Calculated properties

Formula, Symmetry, Case, Functional, Remark, Defect formation enthalpy ΔH_f [eV]
ordered HfS0.75Se0.75Te0.5, "P1, #1", "Te_Se⁰ defect (site 2 of 3), 24-atom supercell, referenced to the pure elements", SevenNet-0 (machine-learned potential), doubtful: it includes the strain energy of another functional's geometry, 0.91
Ga3Pd2Sr, "P6/mmm, #191", "V_Sr⁰ defect, 36-atom supercell, referenced to the pure elements", BEEF-vdW, doubtful: it includes the strain energy of another functional's geometry, 2.77
Mg6Ba2Ge3, "P31m, #157", "V_Ba⁰ defect, 33-atom supercell, referenced to the pure elements", PBEsol, -, 2.95
SnSi3, P1, "neutral Si vacancy (site 2 of 6), 32-atom cell, Sn-rich", HSE06, doubtful: it includes the strain energy of another functional's geometry, 2.41
IrBaSbO6, "P312, #149", "Sb_i⁰ defect, 27-atom supercell, referenced to the pure elements", BLYP, doubtful: it includes the strain energy of another functional's geometry, 0.74
GaZn3Ba, "I4mm, #107", "Zn_i⁰ defect, 25-atom supercell, referenced to the pure elements", HSE06, doubtful: it includes the strain energy of another functional's geometry, 1.12
Al6Pt4Ca, "P-6m2, #187", "Al_Ca⁰ defect, 66-atom supercell, referenced to the pure elements", HSE06, doubtful: it includes the strain energy of another functional's geometry, 2.75
Ca2NI, P63/mmc, "neutral N vacancy, 32-atom cell, from the pure elements", HSE06, doubtful: it includes the strain energy of another functional's geometry, 3.77
Pd6Sb2P, P31m, "neutral Pd vacancy (12-fold site), 27-atom cell, from the pure elements", PBEsol, -, 0.77
Al7MgBa2, "P-4m2, #115", "V_Al⁰ defect (site 1 of 5), 30-atom supercell, referenced to the pure elements", HSE06, doubtful: it includes the strain energy of another functional's geometry, 2.31
In9Sc2Ca, "P4/mmm, #123", "Sc_i⁰ defect, 24-atom supercell, referenced to the pure elements", r2SCAN, -, 1.76
ordered GaP0.75As0.25, "P2221, #17", "V_Ga⁰ defect (next to 1 As and 3 P), 32-atom supercell, referenced to the pure elements", PET-OMat-S (machine-learned potential), -, 3.77